ilmenite-type magnesium titanate
functional: r2SCAN
self-trapped hole (STH) level above Ev: 1.94 eV
STH binding energy: 0.696 eV

GaInO3 II
functional: r²SCAN+rVV10
self-trapped hole (STH) level above Ev: 1.50 eV
STH binding energy: 0.57 eV

Ba3C5F2La2O15 (C2/m)
functional: r2SCAN
self-trapped hole (STH) level above Ev: 2.06 eV
STH binding energy: 0.845 eV

Tm2Ti2O7 (Fd-3m)
functional: r2SCAN
self-trapped hole (STH) level above Ev: 1.56 eV
STH binding energy: 0.428 eV